Computed values

With optB88-vdW//r²SCAN+rVV10, we obtain for the reaction ZrCl4 → ZrCl3* + Cl* on amorphous HfO2 with 6.7 OH per nm² (1.19 nm² cell) (remark: r2SCAN+rVV10 missed its lab check on barriers; includes a surface proton's move; one patch of a glass that a learned potential made) an activation barrier (from the adsorbed state) of 0.88 eV. With rev-vdW-DF2//r²SCAN+rVV10, we obtain for the reaction O-H* + CoCp2 → O-Co(C5H5)* + CpH (CoCp2 = bis(cyclopentadienyl)cobalt) on amorphous Al₂O₃ with 7.2 OH/nm² (slab cell with a surface area of 1.11 nm²) (remark: r2SCAN+rVV10 missed its lab check on barriers; a spin crossing wasn't calculated; one patch of a glass that a learned potential made; the slab has a lower form) an activation barrier (from the adsorbed state) of 1.34 eV and a transition-state energy (relative to the separated reactants) of 0.57 eV. Calculations on the reaction Si-H* + Mo(NMe2)4 → Si-NMe2* + MoH(NMe2)3 (Mo(NMe2)4 = tetrakis(dimethylamido)molybdenum) on Si(100) (2×1) reconstructed surface with every dimer atom capped by one H (slab cell with a surface area of 1.18 nm²) with HSE06-D3(BJ)//r²SCAN+rVV10 (remark: r2SCAN+rVV10 missed its lab check on barriers; an electron probably moves on adsorption; from a constrained structure, not a true saddle) yield an activation barrier (from the adsorbed state) of 1.23 eV. With RPBE//r²SCAN+rVV10, we obtain for the reaction O-SiH2(NHtBu)* + H2O → O-SiH2(OH)* + tBuNH2 (co-reactant's ligand exchange; following O-H* + SiH2(NHtBu)2 → O-SiH2(NHtBu)* + tBuNH2; the grafted Si is bonded to one O of the surface) on hydroxylated (101) surface of α-cristobalite SiO₂, 4.9 OH nm⁻², all single silanols (lateral cell area of 1.63 nm²) (remark: r2SCAN+rVV10 missed its lab check on barriers; the saddle covers only part of the step) an activation barrier (from the adsorbed state) of 0.74 eV, a transition-state energy (relative to the separated reactants) of 0.38 eV, a reverse barrier (from the adsorbed products) of 1.34 eV and an overall barrier (largest rise from any state to a later one, desorption included) of 0.74 eV. Calculations on the reaction PH3(g) → PH2* + H* (dissociative adsorption) at the two atoms of one dimer (bare Ge and bare Ge) on bare Si(001)-2×1 surface (lateral cell area of 2.36 nm²) with HSE06-D3(BJ)//r²SCAN+rVV10 (remark: r2SCAN+rVV10 missed its lab check on barriers; the adsorbed state is at another site) yield an activation barrier (from the adsorbed state) of 1.19 eV. With rev-vdW-DF2//r²SCAN+rVV10, we obtain for the etch step (*N)2(*NH)Si(OCH3) + HF(g) → (*N)2SiF(OCH3)···*NH2 (HF adding across the Si-N back bond (to *NH)) on β-Si₃N₄(0001) with 6.0 × 10¹⁴ NH₂/cm² and 6.0 × 10¹⁴ NH/cm² (1.50 nm² slab model) (remark: r2SCAN+rVV10 missed its lab check on barriers) an activation barrier (from the adsorbed state) of 1.32 eV, a transition-state energy (relative to the separated reactants) of 0.61 eV and a reverse barrier of 0.27 eV. With r²SCAN+rVV10, we obtain for the reaction Mo(PhEt)2 → C16H19Mo* + H* (by C-H scission; Mo(PhEt)2 = bis(ethylbenzene)molybdenum) at a full inhibitor layer of aniline (bound by aniline → C6H6N* + ½ H2; 2.0 per nm²) on W (110), bare (slab cell with a surface area of 1.48 nm²) (remark: not checked against measurements) an activation barrier (from the adsorbed state) of 0.41 eV. Calculations on the reaction O-H* + O-BCl2* → (O)2BCl* + HCl (later ligand exchange; following O-H* + BCl3 → O-BCl2* + HCl; the grafted B is bonded to one O and one OH of the surface) on amorphous InGaZnO₄ with 6.9 OH/nm² (lateral cell area of 1.16 nm²) with r²SCAN+rVV10 (remark: this method missed its lab check on barriers; a higher saddle may lie on the way; no saddle was found; one patch of a glass that a learned potential made) yield an activation barrier (from the start of the path) of 1.51 eV. With HSE06-D3(BJ)//r²SCAN+rVV10 with a ωB97M-V cluster correction, we obtain for the reaction Si2H6(g) → SiH3* + SiH3* (dissociative adsorption) at the two atoms of one dimer (bare Si and bare Si) on hydrogen-covered Si₀.₇₅Ge₀.₂₅ (001) surface with 2×1 periodicity, apart from the reaction site (lateral cell area of 2.41 nm²) (remark: r2SCAN+rVV10 missed its lab check on barriers; one random arrangement of the alloy) an activation barrier (from the adsorbed state) of 0.42 eV, a transition-state energy (relative to the separated reactants) of -0.14 eV, a reverse barrier of 2.64 eV and an overall barrier (largest rise from any state to a later one) of 0.42 eV. With rev-vdW-DF2//r²SCAN+rVV10, we obtain for the reaction MoCp2H2 → MoH(C5H5)2* + H* (MoCp2H2 = bis(cyclopentadienyl)dihydridomolybdenum) on OH-terminated a-WO₃ (4.1 OH/nm²) as a model for tungsten native oxide (slab cell with a surface area of 1.46 nm²) (remark: r2SCAN+rVV10 missed its lab check on barriers; a higher saddle may lie on the way; an unconfirmed saddle; one patch of a glass that a learned potential made) an activation barrier (from the adsorbed state) of 1.35 eV and a transition-state energy (relative to the separated reactants) of 0.13 eV.